{"compound": "NbS2Cl2", "space_group": "C2/m, no. 12", "method": "G0W0 with spin-orbit coupling", "theoretical band gap [eV]": 3.0, "measured": "band gap = 1.89 eV (single crystal, 298 K, indirect, optical absorption)"}
{"compound": "Ag3TeBr", "space_group": "R3, no. 146", "method": "r2SCAN+rVV10", "theoretical band gap [eV]": 1.2}
{"compound": "MgBeGeSe4", "space_group": "I-4, no. 82", "method": "HSE06 hybrid DFT", "theoretical band gap [eV]": 2.6}
{"compound": "Rb3TaO4", "space_group": "P-1, no. 2", "method": "HSE06 hybrid DFT", "theoretical band gap [eV]": 5.3}
{"compound": "rubidium hexachloroantimonate(V) (RbSbCl6)", "space_group": "C2/c, no. 15", "method": "HSE06 hybrid DFT", "theoretical band gap [eV]": 3.4}
{"compound": "Nb3VB4O16", "space_group": "P-4m2", "method": "HSE06 hybrid DFT", "theoretical band gap [eV]": 2.5}
{"compound": "Cs2Se3S2", "space_group": "Cm, no. 8", "method": "HSE06 hybrid DFT", "theoretical band gap [eV]": 2.0}
{"compound": "ThSe2Cl2", "space_group": "C2/m", "method": "HSE06 hybrid DFT", "theoretical band gap [eV]": 1.9}
{"compound": "AuAlTe2", "space_group": "I-42d, no. 122", "system": "without spin polarization", "method": "r2SCAN+rVV10", "theoretical band gap [eV]": 0.8}
{"compound": "tetragonal Ba2YCu3O6", "space_group": "P4/mmm", "method": "r2SCAN+rVV10", "theoretical band gap [eV]": 0.2, "measured": "optical gap = 1.5 eV (single crystal, 300 K, approximate absorption edge, reflectance-derived optical conductivity)"}
{"compound": "Cs4Br9Cl3", "space_group": "R3m", "method": "r2SCAN+rVV10", "theoretical band gap [eV]": 2.3}
{"compound": "Mg4ScPS4", "space_group": "Cmmm, no. 65", "method": "an optimally tuned hybrid", "theoretical band gap [eV]": 1.1}